pristine tantalum (110) substrate, surface Ta atom (bonded to 10 Ta, and to Si and Cl of the adsorbate; 0.1 Å above the adsorbate-free surface's top heavy atom; Ta-Ta 2.78 to 3.52 Å, Ta-adsorbate Si 2.47 Å, Ta-adsorbate Cl 2.55 Å; one of 2 alike) beside reacted SiCl4 (split into ClSi (on Ta) and 3 × Cl (on Ta)), coverage = 0.81/nm2; r2SCAN ΔSCF on r2SCAN+rVV10 geometries (remark: its lab check passed, but had no case like this; other products may be lower); EB(Ta 4f7/2) (EF = 0, calibrated to one experimental line) 21.89 eV; binding energy offset of the tantalum 4f7/2 photoemission peak from the substrate's own peak 0.33 eV; initial-state contribution to the Ta 4f7/2 core-level shift relative to the substrate peak 0.31 eV; Ta 4f7/2 XPS shift due to final-state effects, measured from the substrate's own peak 0.02 eV